According to HSE, the N self-interstitial in GaN (charge 0, spin 1/2, about Cs symmetry, nucleus: Ga with 4 N at 1.97 to 2.07 Å, 3.41 Å from the atom with the most spin) (remark: the isotropic part lacks core polarization) has an isotropic ⁶⁹Ga hyperfine coupling a of -13.4 MHz and an axial ⁶⁹Ga hyperfine coupling b (A∥ = a + 2b) of 0.03 MHz.
According to HSE, a N substitutional on O in beta-Ga₂O₃ (C2/m) (charge +2, spin 1/2, on the O site with 3 Ga at a mean 1.91 Å, about C1 symmetry, nucleus: Ga with 4 O at 1.79 to 1.96 Å, 2.8 Å from the atom with the most spin) (remark: the isotropic part lacks core polarization) has an isotropic ⁶⁹Ga hyperfine coupling a of -14.1 MHz and an axial ⁶⁹Ga hyperfine coupling b (A∥ = a + 2b) of 1.01 MHz.
According to DD-PBE0 on HSE06 geometries, the vacancy–H complex (v_Ga–Hᵢ) in GaAs (charge -1, spin 1/2, about Cs symmetry, nucleus: Ga with 4 As at 2.43 to 2.47 Å, 2.43 Å from the atom with the most spin, mean of 2 alike) (remark: probably depends on the cell's size; the isotropic part lacks core polarization) has an isotropic ⁶⁹Ga hyperfine coupling a of -24.3 MHz and an axial ⁶⁹Ga hyperfine coupling b (A∥ = a + 2b) of 1.57 MHz.
According to DD-PBE0 on HSE06 geometries, a Cr substitutional on Ga in ZnGaInO₄ (P2/m) (Ga and Zn ordered in rows, charge 0, spin 3/2, about Cs symmetry, nucleus: Ga with 5 O at 1.86 to 2.20 Å, 3.36 Å from the atom with the most spin, mean of 2 alike) (remark: the isotropic part lacks core polarization) has an isotropic ⁶⁹Ga hyperfine coupling a of 24.5 MHz and an axial ⁶⁹Ga hyperfine coupling b (A∥ = a + 2b) of 0.95 MHz.